We ran r2SCAN meta-GGA on fluorine incorporated on the oxygen sublattice next to fluorine incorporated on the oxygen sublattice in bixbyite scandia (charge -2) (remark: such values missed their lab check, which had only other elements) and found that its initial-state Sc 2p core-level binding energy shift relative to the pristine crystal for an atom 1.7 Å from the defect center is -1.48 eV, its initial-state Sc 2p core-level binding energy shift relative to the pristine crystal for an atom 2.4 Å from the defect center is -0.11 eV, its initial-state Sc 2p core-level binding energy shift relative to the pristine crystal for an atom 2.6 Å from the defect center is -0.91 eV, its initial-state Sc 2p core-level binding energy shift relative to the pristine crystal for an atom 2.9 Å from the defect center is -0.03 eV, its initial-state Sc 2p core-level binding energy shift relative to the pristine crystal for an atom 3.1 Å from the defect center is -0.92 eV and its initial-state Sc 2p core-level binding energy shift relative to the pristine crystal for an atom 3.6 Å from the defect center is -0.24 eV.